According to DD-r²SCAN, Al on Si's site next to a vacancy of N in β-Si3N4 (space group P63/m) (on the N site with 3 Si neighbours at a mean 1.74 Å, net spin 1 μB at charge -1 and 0 μB at charge -2) (remark: the pair isn't bound at some charges; such values missed their lab check) has an Eem for electron capture at q = -1 (vertical, if radiative) of 1.39 eV, a vertical defect-to-conduction-band transition energy, initial charge -2 of 3.29 eV, a vertical emission energy for radiative capture of a hole by the defect in charge state -2 of 3.66 eV and a vertical optical transition energy for hole ionization at q = -1 of 5.56 eV.

At the rev-vdW-DF2 with HSE06 band edges level, substitutional Sb on the P site in ordered Ga0.25Al0.75P (space group No. 215) (ordered structure, atoms exchanged with the bulk elements) (remark: not checked against measurements) shows a ΔHf (EF = E_VBM + Eg/2) of 1.44 eV and an equilibrium charge state for a mid-gap Fermi level of 0.00 e.

At the rev-vdW-DF2 level, Al/Ru-terminated RuAl(110) with adsorbed Al(CH3CH(CH2)CH3)2(EtCp) (remark: this method missed its lab check on binding energies; an adsorbate's ring lies on the surface, and has nearly left its metal; some starts fell apart, so it may be short-lived) shows an adsorption free energy in the harmonic approximation at 200 °C and 10 Pa of -1.96 eV, an adsorption free energy in the harmonic approximation at 300 °C and 10 Pa of -1.60 eV and an adsorption free energy in the harmonic approximation at 400 °C and 10 Pa of -1.24 eV.

According to HISS, an O vacancy with added NH near the interface of amorphous Al2O3 on amorphous InGaZnO4 (1.5 Å into the amorphous InGaZnO4 from interface 1) (remark: one site in one model; a nearby site is lower; a lower state of another sort isn't counted; a lower structure may be missing; the passivant doesn't stay bonded at the defect; includes a wider rearrangement of the stack; an unsure charge correction; not checked against measurements) has a binding energy of NH relative to the isolated radical (Fermi energy at the a-InGaZnO4 valence-band maximum, positive if favourable) of 12.28 eV and a binding energy EB w.r.t. an isolated NH radical (EF = (EC + EV)/2 in a-InGaZnO4, positive means bound) of 5.17 eV.